Computed values

CoGe(001) [C2/m]/InGaSb2(112) [P-4m2] [zincblende (110)]; r2SCAN+rVV10 (remark: this method failed a lab check: work of separation); work of separation: 2.11 J/m2
Al(111) [Fm-3m]/Gd2Sn2O7(110) [Fd-3m]; r2SCAN+rVV10 (remark: this method failed a lab check: work of separation); work of separation: 1.13 J/m2